DFT results

Within r²SCAN, HfMoGe (Pnma, No. 62) is found to have a ΔH_f of -0.6 eV/atom. The (010) surface of Cd2ZnWO6 (P21/c) (5.5 Å film) was studied in HSE06, where its calculated energy gap equals 3.7 eV. As substituting for N in delta′-NbN (P63/mmc) (1 in 18) was studied in HSE12s, where its near-Fermi-level density of states (DOS, window half-width ≈ 0.4 eV) equals 0.175 states/eV per atom. Within r²SCAN, the Sr2N2Cl (010) surface (C2/c, No. 15) (4.1 Å thick) is found to have an average distance from each atom to its closest neighbor of 2.083 Å, a distance between the top and bottom atomic planes of the slab of 2.623 Å and a minimum nearest-neighbour distance of 1.326 Å.